orthorhombic Hg₂MgS₃ (Imm2, orthorhombic), (010) surface plane, 12.3 Å thick layer by revTPSS (remark: doubtful: it includes the strain energy of another functional's geometry) → surface energy per unit area 0.18 J/m²
tetragonal Co₂MgZr₃ (P4/mmm, tetragonal), (101) surface plane, 8.8 Å thick layer by PBEsol → net magnetic moment μ 0.13 μ_B/atom
orthorhombic AuCa₄N₂Sn (Amm2, orthorhombic), (110) surface plane, 7.1 Å thick layer by LDA → density of electronic states g(E) within roughly 0.2 eV on either side of the Fermi level 0.429 states/eV per atom
orthorhombic molybdenum diphosphide (Cmc2₁, orthorhombic), (100) surface plane, 6.2 Å thick layer by MS-PBEl → E_vac − EF 4.33 eV
tetragonal O₅Ti₄ (I4/m, tetragonal), Nb replacing Ti, 1-in-16 replacement by GFN1-xTB (tight binding) → density of electronic states g(E) within roughly 0.4 eV on either side of the Fermi level 1.742 states/eV per atom
Ni2HfGe2 (I4/mmm) by optPBE-vdW → density of electronic states g(E) within roughly 0.4 eV on either side of the Fermi level 0.600 states/eV per atom
monoclinic C₅Ti₆ (C2/m, monoclinic) by PET-OMat-S (machine-learned potential) → enthalpy of formation -0.90 eV per atom
tetragonal AsCu₂S₄Zn (I4̄2m, tetragonal), Te replacing S, 1-in-16 replacement by r2SCAN → unit-cell edge length a 5.369 Å, c 10.95 Å, doped-site bond distance d_avg, averaged over the 4 nearest neighbours 2.602 Å, atomic volume change ΔΩ/Ω0 2.154 %
hexagonal nickel carbide (P6₃22, hexagonal), (112̄0) surface plane, 4.5 Å thick layer by HSE06 → density of electronic states g(E) within roughly 0.2 eV on either side of the Fermi level 0.404 states/eV per atom
Cd4HgS2Se3 (P1), Te substituting for S (next to 4 Cd), 1 in 6 by AK13 → theoretical largest eigenvalue gap in the neighborhood of the Fermi level 1.574 eV, theoretical ε(lowest unoccupied) − ε(highest occupied) 1.574 eV
orthorhombic CuLaO₃ (Ama2, orthorhombic), (010) surface plane, 12.7 Å thick layer by r2SCAN → conduction band minimum below the vacuum level 4.00 eV
orthorhombic C₆MoSi₄Zr (Pmm2, orthorhombic), neutral C antisite on the Si site (site 3 of 4), supercell size: 48 atoms, reference: pure elements by r²SCAN+SOC (remark: doubtful: it includes the strain energy of another functional's geometry) → formation energy 4.48 eV
NiAs-type nickel(II) sulfide, P replacing S, biaxial ε∥ = -1.5% on (0001), 16.7% P by r2SCAN → density of electronic states g(E) within roughly 0.4 eV on either side of the Fermi level 0.606 states/eV per atom
Y8SiTe3Se3 (R-3m), neutral Se-on-Te antisite, 30-atom cell, from the pure elements by rev-vdW-DF2 (remark: doubtful: it includes the strain energy of another functional's geometry) → formation energy -0.87 eV
Ti8MoRh23 (P4/mmm) by MS0 → density of electronic states g(E) within roughly 0.4 eV on either side of the Fermi level 0.712 states/eV per atom
cubic GePtSn (F4̄3m, cubic), (110) surface plane, 6.6 Å thick layer by HISS → E_vac − EF 4.68 eV